Computed values

compound & system & theory & widening of the opening (mean in-plane move of the nearest atoms away from the guest) [Å] \\
\hline
one H2O molecule on suspended graphene containing a double vacancy whose 4 edge atoms are replaced by O & at the saddle point for passage through the sheet & r²SCAN+rVV10 & 0.14 \\